Computed values

Calculations on BaReOs₃Si₄ (Cm) with r2SCAN meta-GGA yield an incompressibility of 189 GPa. Calculations on Hf₂NbAl (Cmcm) with r2SCAN meta-GGA yield an incompressibility of 127 GPa. Calculations on Na₂MgSn (P6₃/mmc) with r²SCAN+rVV10 yield an incompressibility of 27 GPa. With r2SCAN meta-GGA, we obtain for TiMnFeSi (F-43m) an incompressibility of 237 GPa.